Task: estimate the r2SCAN+U+rVV10 result for tetragonal CuO [P4$_2$/mmc].
Answer: formation energy -0.81 eV/atom
In the lab, CuO (C2/c) shows a formation enthalpy of -157 kJ/mol (298 K).

Task: estimate the r2SCAN result for Ga(NH2)F2 [Cc].
Answer: density 3.84 g/cm³, energy above competing phases 31 meV/atom and cohesive energy 3.91 eV/atom

Task: estimate the r2SCAN+rVV10 result for monoclinic Cs$_3$CuWS$_5$ [P2$_1$/m].
Answer: volume 34.0 Å³/atom

Q: What does r2SCAN give for monoclinic Ca$_4$SnAs$_4$ [P2$_1$]?
A: The formation energy is -1.10 eV/atom.